Simulation summary

formula	space group	case	theory	result
Ta3W3N4	P4mm	+2.25% uniaxial strain along [001], other dimensions held	WC	near-Fermi-level density of states (DOS, window half-width ≈ 0.2 eV) 0.270 states/eV per atom
Fe2AsI	-	sheet	PBEsol	near-Fermi-level density of states (DOS, window half-width ≈ 0.2 eV) 0.705 states/eV per atom; spin polarization near E_F 19.68 %; maximum local spin moment 2.302 μ_B
ordered Ta0.5Nb0.5Se4	P422	-	rSCAN	near-Fermi-level density of states (DOS, window half-width ≈ 0.2 eV) 0.244 states/eV per atom
WMo6	R-3	-3% biaxial strain in the (0001) plane	revTPSS	near-Fermi-level density of states (DOS, window half-width ≈ 0.2 eV) 0.582 states/eV per atom
BaNi2P2	I4/mmm	-1% biaxial strain in the (001) plane	PBE	near-Fermi-level density of states (DOS, window half-width ≈ 0.2 eV) 0.747 states/eV per atom; strain-induced change in total energy 1.542 meV/atom; average in-plane stress (tensile positive) -1.064 GPa
TiVO4	I-4m2	-	PW91	near-Fermi-level density of states (DOS, window half-width ≈ 0.2 eV) 0.527 states/eV per atom; spin polarization near E_F 97.81 %; maximum local spin moment 0.967 μ_B
GeGaInTe4	I-4m2	-	PBEsol	near-Fermi-level density of states (DOS, window half-width ≈ 0.2 eV) 0.520 states/eV per atom
WPd2NiSi2	P3m1	-	r2SCAN	near-Fermi-level density of states (DOS, window half-width ≈ 0.2 eV) 0.587 states/eV per atom
Ti4Si3Ge	P2/m	-	AM05	near-Fermi-level density of states (DOS, window half-width ≈ 0.2 eV) 0.519 states/eV per atom
RuCoB2	I-4m2	on the lattice of FeCoB2	PBEsol	near-Fermi-level density of states (DOS, window half-width ≈ 0.2 eV) 0.573 states/eV per atom
YAu2Cd	Fm-3m	-	PBEsol	near-Fermi-level density of states (DOS, window half-width ≈ 0.2 eV) 0.514 states/eV per atom; ⟨v_F⟩ 7.413 10⁵ m/s
ordered Sn0.25Ge0.75	P-4m2	-	LDA	near-Fermi-level density of states (DOS, window half-width ≈ 0.2 eV) 0.034 states/eV per atom
H2CoO2	Cm	-	LDA	near-Fermi-level density of states (DOS, window half-width ≈ 0.2 eV) 0.497 states/eV per atom; spin polarization near E_F -99.52 %; maximum local spin moment 2.621 μ_B
AlZrCN	P4/mmm	-	PBE	near-Fermi-level density of states (DOS, window half-width ≈ 0.2 eV) 0.247 states/eV per atom
RuMnSe4	Cmmm	-	PBEsol	near-Fermi-level density of states (DOS, window half-width ≈ 0.2 eV) 0.814 states/eV per atom; spin polarization near E_F 19.49 %; maximum local spin moment 2.905 μ_B
Ge2VSbTe5	P3m1	+1% uniaxial strain along [11-20]	rev-vdW-DF2	near-Fermi-level density of states (DOS, window half-width ≈ 0.2 eV) 0.445 states/eV per atom; spin polarization near E_F 90.19 %; maximum local spin moment 2.110 μ_B; strain-induced change in total energy 0.486 meV/atom; tension-positive uniaxial stress 0.588 GPa